We ran r2SCAN+rVV10 on ZnEt2 adsorbed on bare monoclinic HfO2(001) (molecular adsorption, coverage 0.95 nm⁻²) (remark: the surface is metastable, as it has a lower form) and found that its shortest bond from adsorbate C to surface Hf is 2.45 Å, its shortest bond from adsorbate H to surface Hf is 2.26 Å, its shortest bond from adsorbate Zn to surface O is 2.04 Å, its largest change in Zn-C bond length on adsorption is 0.209 Å and its largest change in C-H bond length on adsorption is 0.027 Å.
We ran rev-vdW-DF2 on Hf(CH3)2Cp2 adsorbed on Hf/N-terminated HfN(100) (remark: the program warned about an electronic state) and found that its shortest bond from adsorbate C to surface Hf is 2.81 Å, its longest Hf-C bond length within the adsorbate is 2.53 Å and its C-C bond length within the adsorbate is 1.42 Å.